Simulation summary

## NaAlGe [P4/nmm], (100) surface, 4.2 Å film
DFT-PBE results
ionisation energy: 3.13 eV

## GaAl3As4 [P1]
DFT-PBEsol results
cell parameter a: 4.018 Å
length of lattice vector b: 6.949 Å
cell length c: 6.953 Å

## W5MoN6 [Pmm2]
LAK results
density of states within about 0.4 eV of the Fermi energy: 0.471 states/eV per atom

## chalcopyrite CuGaSe2 [I-42d], (110) surface, 3.9 Å film
DFT-r2SCAN results
mean nearest-neighbour distance: 2.340 Å
vertical distance between the film's topmost and bottommost nuclei: 2.843 Å
min. internuclear distance: 2.325 Å